Task: estimate the PET-OMat-S (machine-learned potential) result for V₂GaS₄ (space group #141) (-1% uniaxial strain parallel to [110]).
Answer: ΔE vs. the undeformed cell 0.526 meV/atom and uniaxial stress (+ tensile, − compressive) -0.918 GPa

Q: What does PET-OMat-S (machine-learned potential) give for Pd₆NiBi (space group #123) (+1% uniaxial strain parallel to [001])?
A: The ΔE vs. the undeformed cell is 0.300 meV/atom and the uniaxial stress (+ tensile, − compressive) is 0.607 GPa.

Task: estimate the LDA result for pyrite platinum dinitride (under biaxial strain of +0.8% in the (001) plane).
Answer: ΔE vs. the undeformed cell 3.198 meV/atom and average of the two in-plane principal stresses (tension taken as positive) 6.949 GPa

Q: What does MS-PBEl give for Au5Sn (space group R32) (+3% shear strain between [0001] and [1-100]) (remark: doubtful)?
A: The ΔE vs. the undeformed cell is 1.809 meV/atom.